First-principles data

the gas-phase dissociative ionization e⁻ + TaF5(SMe2) → TaF5⁺ + Me2S + 2 e⁻ was studied in PBE0-D3(BJ)//ωB97X-D3(BJ) (remark: not checked against measurements), where its Eth (thermochemical, 0 K) equals 14.23 eV.

H_i defect in amorphous In-Ga oxide, cation ratio In:Ga = 1:2 (charge state -1, H bonded to Ga (1.52 Å), closest O 2.30 Å away from H) was studied in r2SCAN meta-GGA (remark: a learned potential made the glass; this method's wavenumbers just missed their lab check), where its highest harmonic vibrational frequency of H equals 2152 cm^-1 and its QTAIM charge of H equals -0.37 e.

Within r2SCAN meta-GGA, the vacancy–N complex (V_O–N_O) in bixbyite indium oxide (charge +1, C1 symmetry, local vibrational mode: the only one) (remark: its lab check passed, but had no case like this) is found to have a Δω_harm (¹⁴N → ¹⁵N at the defect N) of -17.9 cm^-1.

Within HSE06 hybrid DFT, interstitial Ni in zinc telluride (remark: a lower state may be missing; spin-orbit coupling matters here, and is left out; less sure for a partly filled d or f shell; this method missed its lab check) is found to have a (0/+) charge transition level above the VBM of 1.19 eV and a (0/+) charge transition level below the CBM of 1.13 eV.

Within ωB97M-V//ωB97X-D3(BJ), the gas-phase dissociative ionization e⁻ + Ta(O)Me2 → TaMe2 + O⁺ + 2 e⁻ (remark: not checked against measurements) is found to have an Eth (thermochemical, 0 K) of 21.92 eV.

Pb replacing Mo in 2H-molybdenum disulfide was studied in HSE06 hybrid DFT, where its highest stable charge q equals 0.00 e and its minimum stable charge state equals -2 e.

A Ga atom (with a share of the trapped electrons; neighbours O at 1.84, 1.90 and 2.01 Å; nearest metal Zn at 2.54 Å; 1.53 Å from the defect) at an O vacancy (charge 0; the missing O was bonded to 1 In, 1 Ga and 1 Zn; nearest metals Ga at 1.5 Å, Zn at 1.6 Å, In at 2.1 Å, In at 3.2 Å and In at 3.4 Å) in amorphous mixed oxide of indium, gallium and zinc in the atomic proportions 4:2:3 was studied in r2SCAN ΔSCF (remark: not checked against measurements; a learned potential made the glass), where its Ga 2p core-level binding energy shift relative to the Ga average in the defect-free film equals -0.21 eV.

an isolated In atom dissolved in a-SiOC (9% C, no H) (averaged over cells with only the lowest-energy site of each counted) was studied in r2SCAN meta-GGA (remark: not checked against measurements; the glass is a bond-switching model; a charge between them is left out, as it didn't stay on the guest; inside a band), where its (+/3+) charge transition level above the VBM equals -0.22 eV.

Within scalar-relativistic Hartree-Fock, a pair of neutral P and Fe atoms in vacuum (lowest state found, impact parameter b = 0, vs. Ecm) (remark: not checked against measurements) is found to have a minimum approach distance at an energy of 1000 eV of 0.461 angstrom and a minimum approach distance at an energy of 3000 eV of 0.3048 angstrom.

Within HSE06 on r2SCAN+rVV10 geometries, a one-monolayer-thick NbOI2 nanosheet adopting the NbOI2 structure type (under +2% biaxial strain, relaxed from a polar initial structure) (remark: not checked against measurements) is found to have an in-plane 2D polarization of 165 pC/m and a metal-ion effective charge averaged over its polar off-centering of 8.6 e.

Within r2SCAN+rVV10, (Al,Sc):ZrO2, tetragonal P42/nmc, 6.25% Al plus 6.25% Sc cation-site substitution with compensating vacancies on 3.12% of O sites (zero external stress, random alloy modelled by one Zr28Al2Sc2O62 SQS) (remark: the tetragonal cell is distorted, and is tetragonal only on average) is found to have a Born effective charge Z* of Al (average) of 3.16 e, a Born effective charge Z* of Zr (average) of 5.34 e, a Born effective charge Z* of Sc (average) of 3.92 e and a Born effective charge Z* of O (average) of -2.64 e.

the gas-phase dissociative ionization e⁻ + SnCl4(NCMe) → SnCl4 + MeCN⁺ + 2 e⁻ (NCMe: acetonitrile) was studied in r2SCAN-D4//ωB97X-D3(BJ) (remark: not checked against measurements), where its Eth (thermochemical, 0 K) equals 11.98 eV.

Within r2SCAN meta-GGA, a Ga atom (with a share of the trapped electrons; neighbours O at 1.85, 1.87 and 1.90 Å; nearest metal In at 2.57 Å; 3.33 Å from the defect) at interstitial H (charge -1; as a hydroxyl; nearest metals Ga at 2.4 Å, Ga at 2.5 Å, Zn at 2.6 Å, Zn at 2.7 Å and In at 2.8 Å) in amorphous mixed oxide of indium, gallium and zinc in the atomic proportions 1:3:2 (remark: such values missed their lab check; a learned potential made the glass; metals trap two of the electrons, and in HSE06 such forms are almost never as stable as charge +1) is found to have a ⁷¹Ga quadrupolar coupling constant C_Q of -15.8 MHz and a ηQ of 0.27.

gaseous CF3SF5⁻ (doublet, anion of: trifluoromethylsulfur pentafluoride) was studied in ωB97X-D3(BJ), where its spin population (Hirshfeld) of the carbon atom equals 0.03 and its spin population (Hirshfeld) of the sulfur atom equals 0.27.

A Ga atom (bonded to 5 O at 1.87 to 2.07 Å) in amorphous Ga-Zn-O with Ga:Zn = 2:1 (non-defective cell, melt-quench realization 1) was studied in r2SCAN meta-GGA (remark: such values missed their lab check; a learned potential made the glass), where its ⁷¹Ga quadrupolar coupling constant C_Q equals -9.3 MHz and its ηQ equals 0.31.

Within LC-ωPBE-D3(BJ)/SMD//B3LYP-D4, the aqueous cleavage of the Si-C bond of SiF3-CH3 (a cluster model of a low-k organosilicate) by OH⁻ (no further explicit waters, etchant at 1 mol/L, associative path) (remark: this method missed its lab check; with so few waters the separated reactants lie too high, so the etchant seems too reactive) is found to have a Gibbs energy of activation at 25 °C taken as the largest increase from the reactants or any preceding minimum of 156.7 kJ/mol and a log10(k_Eyring/s⁻¹) per bond at 25 °C with 1 mol/L etchant of -14.7.

Within CCSD(T)//ωB97X-D3(BJ), the gas-phase dissociation AlOBr → AlBr + O (remark: not checked against measurements) is found to have a bond dissociation energy at 0 K of 4.38 eV.

Within RPBE//r2SCAN+rVV10, the reaction Co* + Cl* + H2(g) → CoH* + HCl(g) at a top Co atom (originally bonded to 5 Cl) on (10-14) CoCl2 (1.49 nm² slab cell) (remark: not checked against measurements; another spin state is close in energy) is found to have a reaction energy ΔE for taking up the ligand of 1.23 eV.

Mg in place of one Si atom in the top plane of the Ni/Si-terminated NiSi(111) surface (axes b < a < c) was studied in RPBE on rescaled rev-vdW-DF2 geometries (remark: the same calculation in rev-vdW-DF2 missed its lab check on pure metals), where its substitution energy of Mg for Si relative to bulk Mg and bulk Si equals -0.18 eV and its impurity segregation energy, E(this site) − E(same site type 4.9 Å deep) equals -0.78 eV.

Within HSE06-D3(BJ)//r2SCAN+rVV10 with a ωB97M-V cluster correction, the reaction O-H* + Hf(NEtMe)4 → O-Hf(NEtMe)3* + HNEtMe (first ligand exchange) on Si(100)-(2×1), with one OH and one H on each dimer, and every OH on the same side of the row (1.18 nm² cell) (remark: not checked against measurements; crowded by its periodic images) is found to have a binding energy before reaction (negative if bound) of -1.45 eV.

the CsCl-type NiAl(110) / about 5 Å of melt-quenched TaN / CsCl-type NiAl(110) junction (most stable of 3 small samples, stacking sequence given bottom to top, close-packed rows aligned) was studied in r2SCAN meta-GGA (remark: this method missed its lab check; a learned potential made the glass; the film has reacted with the leads), where its unrelaxed work of separation at the weakest rigid cut equals 2.78 J/m², its relaxed work of separation at the weakest rigid cut equals 1.99 J/m², its rigid work of separation (between the lower NiAl and the TaN) equals 2.78 J/m² and its rigid work of separation (between the TaN and the upper NiAl) equals 3.23 J/m².

gaseous AlH(CH3)F was studied in PBE0-D3(BJ), where its r(Al–C) between the central atom and the ligand equals 1.936 angstrom, its r(Al–F) between the central atom and the ligand equals 1.655 angstrom, its r(Al–H) between the central atom and the ligand equals 1.578 angstrom, its IAO atomic charge at the Al centre equals 1.25 e and its Bader charge of the central Al atom equals 2.35 e.

the loss of H⁻ from LaH2(OH) on gas-phase electron attachment to leave neutral LaH(OH) was studied in r2SCAN-D4//ωB97X-D3(BJ) (remark: not checked against measurements), where its Eth (thermochemical, 0 K) equals 2.07 eV.

Mo(NH2)I4 adsorbed on Mo/N-terminated β-Mo2N(001) was studied in rev-vdW-DF2 (remark: some starts fell apart, so it may be short-lived), where its nearest surface N distance from adsorbate Mo equals 2.15 angstrom, its d_min(Mo_ads-Mo_surf) equals 2.48 angstrom, its nearest surface Mo distance from adsorbate I equals 2.82 angstrom, its nearest surface Mo distance from adsorbate N equals 2.15 angstrom, its max. Mo-I bond length (adsorbate) equals 3.07 angstrom and its r(Mo–N) within the adsorbate equals 2.12 angstrom.

the BH2OC(CH3)(CHC(CH3)(O)) adsorbate on Cu(111) was studied in rev-vdW-DF2 (remark: this method missed its lab check), where its adsorption energy E_ads (negative = bound) equals -0.13 eV and its formation energy with BH3(g), H2O(g), CH4(g) and H2(g) as reference species equals 3.42 eV.

gaseous SiH2(C2H4)⁻ (doublet, rearranged, anion of: (ethylene)dihydridosilicon) was studied in ωB97X-D3(BJ) (remark: the ion is at best metastable), where its Hirshfeld charge on Si equals -0.30 e and its spin population (Hirshfeld) of the silicon atom equals 0.18.

Within LAK + a wind-force scattering model, the exchange of a solute Zn atom with a neighboring Rh vacancy in rhodium (space group #225) (2.69 Å hop along (0, 0.5, 0.5) in fractional coordinates) (remark: the same calculation in r2SCAN missed its lab check; its sign is often wrong in transition metals) is found to have an electromigration wind-force coefficient K, Z*_wind × ρ, with j parallel to the jump vector (negative = force in the direction of electron flow) of 29 μΩ cm.

Within rev-vdW-DF2, CpH adsorbed on Si-terminated PtSi(011) (axes b < a < c) is found to have a zero-point energy change on adsorption (ΔZPE) of 0.07 eV, an adsorbate net charge from Bader charge analysis of -1.06 e, an adsorption-induced work function change at a coverage of one adsorbate per 1.58 nm² of -0.46 eV and a maximum harmonic vibrational wavenumber of the adsorbate of 3110 cm^-1.

substitutional V on the Ta site in amorphous Ru50Ta50 (averaged over the different sites) was studied in RPBE on r2SCAN geometries (remark: not checked against measurements; a learned potential made the glass; only 1 site gave a value; sites were chosen for an easy hop of the host's atom), where its binding energy with an adjacent tantalum vacancy, positive when binding is favorable equals -0.02 eV.

Within harmonic transition-state theory on RPBE//rev-vdW-DF2, CH3CH(CH3)NCCHNC(CH3)CH3* dissociation into CH3CH(CH3)NCCH* and CH3C(CH3)N* on the Co/Si-terminated CoSi(100) surface (remark: the barrier may be too low, as DFT didn't follow the whole path) is found to have a log10(k1/s⁻¹), forward step, T = 200 °C of -0.4, a log10(k1/s⁻¹), forward step, T = 300 °C of 2.1, a log10(k1/s⁻¹), forward step, T = 400 °C of 3.8, a log10 of the reverse rate constant in s⁻¹ at 300 °C, per site at unit coverages of -5.9 and a log10 of the reactive sticking probability at 300 °C of -9.7.

A recoiling Mg atom in MgO (space group Fm-3m) (bonded to 6 O, 184-atom cell at 0 K, kicked about 3° off [111], 52° from pointing at a bonded neighbour, on a line that passes 0.2 Å from the O atom 3.6 Å ahead, one trajectory after a recoil of 67.5 eV) was studied in r2SCAN molecular dynamics, where its PKA displacement magnitude Δr(t = 3.41 fs) equals 0.78 angstrom, its PKA displacement magnitude Δr(t = 4.89 fs) equals 1.11 angstrom, its PKA displacement magnitude Δr(t = 6.91 fs) equals 1.55 angstrom, its PKA displacement magnitude Δr(t = 10.08 fs) equals 2.20 angstrom, its PKA displacement magnitude Δr(t = 15.48 fs) equals 2.84 angstrom and its PKA displacement magnitude Δr(t = 22.85 fs) equals 3.05 angstrom.

Within r2SCAN meta-GGA, a Zn atom (bonded to 4 O; to 5 O without the defect; 2.65 Å from the defect) at an O vacancy holding one H (charge +1; as H on metal; the missing O was bonded to 2 Ga and 1 Zn; nearest metals Ga at 1.9 Å, Zn at 2.7 Å, Ga at 3.1 Å, Zn at 3.2 Å and Ga at 3.3 Å) in a-InGaZnO4 at a low density of 5.24 g/cm³ (remark: such values missed their lab check; a learned potential made the glass) is found to have a ⁶⁷Zn C_Q of 15.6 MHz and a ηQ of 0.88.